DFT results

| Crystal | Symmetry | Case | Method | Remark | Result |
|---|---|---|---|---|---|
| V2Mo | Fd-3m | neutral Mo vacancy, 24-atom cell, Mo-rich | DFT-LDA | doubtful: it includes the strain energy of another functional's geometry | ΔE_f 5.4 eV |
| ordered Sn0.6Ge0.4 | Imma, no. 74 | - | GFN1-xTB (tight binding) | - | bulk modulus K 64 GPa |
| BiSbS3 | C2/m, no. 12 | 2D form, 1L nanosheet | HSE06+D3 | - | mean NN distance 2.506 Å; vertical distance between the top and bottom atoms 6.582 Å; lattice constant a 3.827 Å; cell parameter along the b axis 14.46 Å |
| AgIn3P2Se2 | P-4m2 | Cd substituting for In (next to 4 P), 1 in 12 | GGA-PBEsol | - | substitutional energy 0.6 eV |